Crystal; Space group; Method; Density ρ [g/cm3]; Energy relative to competing phases [meV per atom]; Crystal binding energy relative to isolated atoms [eV atom⁻¹]; Fermi-level density of states [per eV per atom]
Bi3Ba6O; Cmc21, no. 36; r²SCAN+rVV10; 5.37; 120; 3.78; 0.28